Computed values

compound; symmetry; case; method; N(E) within ~0.2 eV of EF [states/eV per atom]
Sn4C3Ge; P3m1, #156; -1.5% [0001] uniaxial strain; r2SCAN+rVV10; 0.159
SnSi6C3; Cm; +1.8% shear strain between [100] and [010]; GFN1-xTB (tight binding); 0.246